Simulation summary

PBEsol predicts that the neutral Pd vacancy (VPd) (site 1 of 4) in Ta₂CrPd₉ [P4/mmm] (24-atom cell, chemical potentials of the pure elements) has a formation energy of 2.34 eV. r2SCANh predicts that MgSnGeO₃ [Cm] (remark: doubtful: it includes the strain energy of another functional's geometry) has an energy of mixing from MgSn2O3 and MgGe2O3 in the C2/m structure of 15.94 meV/atom. r2SCAN+D3(BJ)-ATM predicts that the V₂TiO₅ (001) surface [Cmcm] (14.6 Å thick layer) has an ionization energy of 3.87 eV. r2SCAN-L gives TiV₃O₈ [Immm] a net magnetic moment of 0.25 μB/atom. SG4 predicts that the neutral La vacancy (VLa) in LaRhPd₂Al₄ [R3̄m] (32-atom supercell) has a density of states within about 0.4 eV of the Fermi level of 0.466 states/eV per atom. r2SCAN+D3(BJ) gives a Cu-on-Be substitution (CuBe) in Be₂Cl₃I [Cm] (1/12 substitution) a computed widest gap near the Fermi level of 4.910 eV and a computed gap between filled and empty levels of 0.651 eV. MACE-MPA-0 (machine-learned potential) gives Co₁₀Ni₃Pt₃ [Imm2] a bulk modulus of 218 GPa. vdW-DF gives the Nb₃V₃Pt₂ (101̄0) surface [R32] (4.0 Å thick layer) (remark: doubtful: it includes the strain energy of another functional's geometry) a surface energy of 2.45 J/m2. r2SCAN+SOC gives the (110) surface of CuAu5Sn4 [I4] (11.8 Å film) a density of states within about 0.2 eV of the Fermi level of 0.338 states/eV per atom. LDA gives a Ta-on-Nb substitution (TaNb) in TiNbCN [I4₁md] (1/8 substitution) (remark: doubtful: it includes the strain energy of another functional's geometry) a substitution energy of -0.30 eV. HSE06+D3(BJ) predicts that an I-on-Se substitution (ISe) in 2H-niobium(IV) selenide (1/16 substitution) has a substitution energy of -0.56 eV. PBEsol gives a N-on-O substitution (NO) in fluorite plutonia (1/16 substitution) a net spin moment of the cell of 31 μB and a largest spin moment on one atom of 3.633 μB.